DFT results

DFT-HSE06 predicts that HgVSbCl6 (P312) has a computed smallest direct gap of 1.47 eV and a computed band gap with SOC of 1.43 eV.

DFT-r2SCAN predicts that Mn2RhPt (P4/mmm) has a D(EF) of 0.89 per eV per atom.

r²SCAN+rVV10 gives La4BiTe2Se (P2/m) a D(EF) of 0.51 per eV per atom.

r²SCAN+rVV10 gives CeLa2K3Te6 (C2/m, #12) a DOS effective mass md* of the conduction band of 13 m_e, an electron effective density of states (Nc) at 300 K of 1.1e+21 cm⁻³, an energy distance to the next-lowest conduction band with the same spin orientation of 0.00 eV, an energy offset to the CBM of the other spin channel of 0.11 eV, a m*_DOS,h of 19 m_e and a hole effective density of states (Nv) at 300 K of 2e+21 cm⁻³.